Crystal & Symmetry & System & Method & Work function Φ [eV] \\
\hline
Ta2Ni5 & Ibam & (010) surface, 10.9 Å film & HSE & 4.47 \\
Mg$_{4}$IrPtAl$_{2}$ (11$\bar{2}$0) surface & P$\bar{6}$m2, No. 187 & 4.3 Å thick layer & SG4 & 3.70 \\